{"formula": "a-InGaZnO₄ (cooling rate 270 K/ps)", "case": "O atom (bonded to 1 In, 1 Ga and 1 Zn at 1.85 to 2.15 Å), pristine, quenched model 5", "xc": "r2SCAN with semicore states", "remark": "such values missed their lab check; a learned potential made the glass", "C_Q(¹⁷O) [MHz]": 4.51}